Computed values

At the r²SCAN level, a Zn atom (bonded to 4 O; to 5 O without the defect; 2.27 Å from the defect) at an O vacancy holding one H (charge -1; as H on metal; the missing O was bonded to 2 In and 2 Zn; nearest metals In at 1.7 Å, In at 2.1 Å, Zn at 2.3 Å, Zn at 2.3 Å and In at 3.2 Å) in amorphous In-Ga-Zn oxide (In:Ga:Zn = 4:2:3) (remark: not checked against measurements; a learned potential made the glass; metals trap two of the electrons, and in HSE06 such forms are almost never as stable as charge +1; without the cell's charged background, about 0.2 eV higher per unit of positive charge; with the core hole its sign may differ) shows an initial-state ΔBE(Zn 1s) vs. the Zn mean in the defect-free film of 0.29 eV and an initial-state zinc 1s core-electron binding energy minus that of the same atom without the defect of 0.51 eV. At the optB86b-vdW on r²SCAN geometries level, the point defect Fe<sub>Nb</sub> in NbSi<sub>2</sub> (niobium disilicide) [P6<sub>2</sub>22] (element-rich limits at μ<sub>i</sub> = μ<sub>i</sub>(pure element) or where a vacancy formation energy reaches zero, other compounds neglected) (remark: not checked against measurements) shows a Fe impurity formation energy in the Nb-rich limit, referenced to bulk Fe of 1.84 eV and a Fe impurity formation energy in the Si-rich limit, referenced to bulk Fe of 0.25 eV. According to rev-vdW-DF2 with spin-orbit coupling, a WSe<sub>2</sub> multilayer of 6 layers in the AbA BcB AbA CaC BcB CaC stacking order (stacking written from the bottom layer up, anion sites capitalized) (remark: not checked against measurements) has a V_2 − V_1 (mean electrostatic potential at each layer's atoms, layers numbered from the bottom) of -40.4 mV, a V_3 − V_2 (mean electrostatic potential at each layer's atoms, layers numbered from the bottom) of 51.0 mV, a V_4 − V_3 (mean electrostatic potential at each layer's atoms, layers numbered from the bottom) of 52.9 mV, a V_5 − V_4 (mean electrostatic potential at each layer's atoms, layers numbered from the bottom) of 51.4 mV and a V_6 − V_5 (mean electrostatic potential at each layer's atoms, layers numbered from the bottom) of -59.9 mV. At the optB86b-vdW on r²SCAN geometries level, a substitutional K impurity at the Ti site in titanium aluminum carbide (Ti2AlC) [P63/mmc, #194] (remark: not checked against measurements) shows a heat of solution of potassium (references: bulk K and bulk Ti) of 6.08 eV. At the ωB97M-V/C-PCM//B3LYP-D4 level, Ge–Si oxidation by HO<sub>2</sub>⁻(aq) in SiGe modeled as the Ge(SiH<sub>3</sub>)F<sub>2</sub>-SiH<sub>3</sub> cluster (3 further explicit waters, etchant at 1 mol/L, a third alternative to the lowest path found, multistep oxidation) (remark: this method missed its lab check; rough, as a constrained structure stands in for a saddle; ωB97M-V's barriers for Ge and SiGe are far above those from measured etch rates) shows a ΔG‡ at 25 °C (maximum rise in G from the reactants or any prior minimum) of 64.3 kJ/mol. According to HSE06-D3(BJ)//r²SCAN+rVV10, the reaction Si(OEt)4 → Si(OEt)3* + OEt* (dissociative adsorption) on bare Si(100)-p(2×2) with buckled dimers (simulation cell of area 1.18 nm²) (remark: not checked against measurements) has a ΔE<sub>ads</sub> of the pre-reaction complex (negative when bound) of -1.82 eV, an energy change on forming the product from the separated reactants of -2.80 eV and a reaction energy from infinitely separated reactants to the product, best site found of -2.94 eV. According to HISS, H_i near the SiO<sub>2</sub>/Al<sub>0.25</sub>Ga<sub>0.75</sub>N interface, both polar faces of Al<sub>0.25</sub>Ga<sub>0.75</sub>N (1.0 Å inside a-SiO<sub>2</sub>, from interface 1, the metal face (0001) of Al<sub>0.25</sub>Ga<sub>0.75</sub>N against SiO<sub>2</sub>, bonded to 1 O in the +1 charge state and to 1 Ga in the -1 state) (remark: one site in one model; shallow levels aren't counted) has a stable charge state at the VBM of Al<sub>0.25</sub>Ga<sub>0.75</sub>N of 1 e and a most stable defect charge when the Fermi energy is at the bottom of the Al<sub>0.25</sub>Ga<sub>0.75</sub>N conduction band of -1 e. At the PBEsol on r²SCAN geometries level, Sr interstitial in a-AlN (total charge +2, E<sub>F</sub> halfway between the band edges, sample mean over cells with the metal at each cell's lowest-energy site) (remark: not checked against measurements; a learned potential made the glass; the glass settled further in some cells) shows a heat of solution relative to bulk Sr of -0.43 eV and an E<sub>sol</sub> (ref. free Sr atom) of -2.24 eV. According to HSE, Cu on Hf's site in HfSiO4 [I41/amd] (charge 0, spin 3/2, about Cs symmetry, nucleus: O with 1 Si at 1.63 Å, 1 Cu at 1.98 Å and 1 Hf at 2.27 Å, 1.98 Å from the atom with the most spin) (remark: a lower, rearranged state exists; the ground state is unsure) has a ¹⁷O Fermi contact term of -24.4 MHz, an A<sub>dip</sub>(¹⁷O) (A∥ = A<sub>iso</sub> + 2A_dip) of -6.88 MHz, an eQV_zz/h at the ¹⁷O nucleus of 4.89 MHz, a η<sub>EFG</sub> of 0.82, a net unpaired spin inside the atomic Voronoi polyhedron of 0.120 electrons and a N<sub>s</sub>↑ − N<sub>s</sub>↓ in the atom's PAW sphere of 0.009 electrons. At the BEEF-vdW on rev-vdW-DF2 geometries level, an ordered monolayer of the thiol C12H23F3S (R-SH → RS* + H*, R = 12,12,12-trifluorododecyl, H* on a surface anion) on adsorbate-free rutile-type SnO<sub>2</sub>(110) (grafting density 3.11 molecules/nm², 2 per simulation cell) (remark: this kind of calculation missed its lab check; sensitive to the slab's thickness; such changes were mostly too negative) shows a WF shift vs. uncoated substrate (flat-band vacuum-level step) of -0.26 eV. At the PBE0-D3(BJ) on r²SCAN+rVV10 geometries level, the reaction Si-O + HCl → Si-Cl + H-O of one molecule with one Si-O bond in densified SiO<sub>2</sub> glass (local geometry of one site selected for a low transition state: Si–O 1.65 Å, Si–O–Si 116°, 4 O nearest neighbours at the attacked Si, 2 Si at the leaving O) (remark: the glass is a bond-switching model) shows a computed supercell bandgap at the Γ point prior to insertion of the molecule of 8.25 eV, a computed Γ-point band gap of the supercell in the pre-reaction complex of 7.80 eV, a computed Γ-point band gap of the cell at the transition state of 7.50 eV and a computed Γ–Γ gap of the periodic cell in the product configuration of 7.81 eV. According to r²SCAN on HSE06 geometries, Fe on Ga's site next to O on N's site in wurtzite GaN [P63mc] (charge 0, spin 2, about Cs symmetry, nucleus: Ga with 4 N at 1.92 to 1.96 Å, 3.09 Å from the atom with the most spin, mean of 2 alike) has a ⁶⁹Ga quadrupole coupling constant of -5.97 MHz and a net unpaired spin inside the atomic Voronoi polyhedron of 0.008 electrons.